Computed values

Cd2ZnTe3 (I-4m2), -1% [001] uniaxial strain by PBEsol -> average lateral strain 0.399 %
Sc3YIn2Ga3N9 (P31m), -3% [1-100] uniaxial strain by PBEsol -> average lateral strain 1.030 %
ordered In0.5Ga0.5Se (R3m), +3.6% [11-20] uniaxial strain by PBE+D3(BJ) -> average lateral strain -0.989 %
IrCoAl2 (P4/mmm), +1% [110] uniaxial strain by PBEsol -> average lateral strain -0.231 %
La2CuAl (P4/mmm), -1.5% [001] uniaxial strain by PBE -> average lateral strain 0.568 %
β-Ge3N4 (P63/m), -1% uniaxial strain along [0001] by PBE -> average lateral strain 0.195 %
hcp Re (P63/mmc), -1.6% [1-100] uniaxial strain by PBE -> average lateral strain 0.462 %
GaAlN2 (P3m1), +2% uniaxial strain along [0001] by PBEsol -> average lateral strain -0.366 %
LuAuGe (P63mc), +0.75% [11-20] uniaxial strain by PBE -> average lateral strain -0.273 %
Mg6ZnS7 (R-3m), +1.5% uniaxial strain along [0001] by PBE -> average lateral strain -0.305 %
ZrCo6Ge3Si3 (P-6m2), -0.8% [1-100] uniaxial strain by r2SCAN -> average lateral strain 0.166 %
W3MoS2Se6 (P3m1), -3% [1-100] uniaxial strain by PBE+D3(BJ) -> average lateral strain 0.532 %
1T-SnSe2, +0.5% [11-20] uniaxial strain by PBE+D3(BJ) -> average lateral strain -0.168 %
Ti2W2AlC3 (P3m1), +1% uniaxial strain along [0001] by r2SCAN -> average lateral strain -0.207 %
Al2Cu (P-3m1), +1% [1-100] uniaxial strain by PBEsol -> average lateral strain -0.255 %
CdHg4S5 (I-4m2), +1.5% uniaxial strain along [110] by PBE -> average lateral strain -0.632 %